Ti2Au8Al intermetallic (Immm, No. 71) by r²SCAN -> magnitude of e²qQ/h at the Al site 11.9 MHz, maximum aluminum nuclear quadrupole resonance (NQR) frequency 3.52 MHz
rubidium magnesium manganese chloride (RbMgMnCl5) (C2/c, No. 15) by r2SCAN+U+rVV10 -> magnitude of e²qQ/h at the Mg site 6.58 MHz, maximum magnesium nuclear quadrupole resonance (NQR) frequency 1.85 MHz, V_zz(Mn) 1.79 ×10²¹ V/m², asymmetry parameter η of the Mn EFG tensor 0.82, magnitude of e²qQ/h at the Mn site 14.2 MHz, maximum manganese nuclear quadrupole resonance (NQR) frequency 3.88 MHz
copper neptunium ruthenium oxide (Cu2NpRuO8) (Cmmm, No. 65) by r2SCAN+U -> magnitude of e²qQ/h at the Ru site 21.0 MHz, maximum ruthenium nuclear quadrupole resonance (NQR) frequency 6.30 MHz
titanium tantalum carbide (TiTaC) (P3m1, No. 156) by r²SCAN -> magnitude of e²qQ/h at the Ta site 276 MHz, maximum tantalum nuclear quadrupole resonance (NQR) frequency 59.1 MHz, V_zz(C) 0.13 ×10²¹ V/m², asymmetry parameter η of the C EFG tensor 0.00
F7 K3 N2 O6 Sb2 (C2/m, No. 12) by r²SCAN -> magnitude of e²qQ/h at the N site 0.110 MHz, maximum nitrogen nuclear quadrupole resonance (NQR) frequency 0.100 MHz
aluminum chromium rhodium oxide (AlCrRhO6) (P4_2nm, No. 102) by r²SCAN -> magnitude of e²qQ/h at the Cr site 22.0 MHz, maximum chromium nuclear quadrupole resonance (NQR) frequency 12.3 MHz, V_zz(Rh) 11.8 ×10²¹ V/m², asymmetry parameter η of the Rh EFG tensor 0.14
LuPtIn intermetallic (P-62m, No. 189) by r²SCAN -> magnitude of e²qQ/h at the In site 95.3 MHz, maximum indium nuclear quadrupole resonance (NQR) frequency 15.5 MHz
Sr2Rh3PdSn4 intermetallic (P-4m2, No. 115) by r²SCAN -> magnitude of e²qQ/h at the Pd site 119 MHz, maximum palladium nuclear quadrupole resonance (NQR) frequency 35.6 MHz
C17H17NO2S (P21) by r2SCAN+rVV10 -> magnitude of e²qQ/h at the S site 44.7 MHz, maximum sulfur nuclear quadrupole resonance (NQR) frequency 23.7 MHz
zinc titanium tin oxide (Zn2Ti2SnO7) (Cmcm, No. 63) by r²SCAN -> magnitude of e²qQ/h at the Ti site 18.7 MHz, maximum titanium nuclear quadrupole resonance (NQR) frequency 3.99 MHz, V_zz(Sn) -14.8 ×10²¹ V/m², asymmetry parameter η of the Sn EFG tensor 0.41
nickel manganese selenide (NiMnSe3) (R-3, No. 148) by r²SCAN -> magnitude of e²qQ/h at the Mn site 3.43 MHz, maximum manganese nuclear quadrupole resonance (NQR) frequency 1.03 MHz, V_zz(Se) -14.1 ×10²¹ V/m², asymmetry parameter η of the Se EFG tensor 0.53
Co1 O6 Te1 Zn1 (P-31c, No. 163) by r2SCAN+U -> magnitude of e²qQ/h at the O site 8.12 MHz, maximum oxygen nuclear quadrupole resonance (NQR) frequency 2.39 MHz